DFT results

At the r2SCAN on HSE06 geometries level, C on O's site next to interstitial Cu in alpha-Al2O3 in R-3c (charge 0, spin 1/2, about C1 symmetry, nucleus: O with 4 Al at 1.85 to 2.10 Å and 1 Cu at 2.10 Å, 2.1 Å from the atom with the most spin) shows a quadrupolar coupling constant χ of oxygen-17 of 1.62 MHz and a net spin within the atom's Voronoi cell of 0.031 electrons.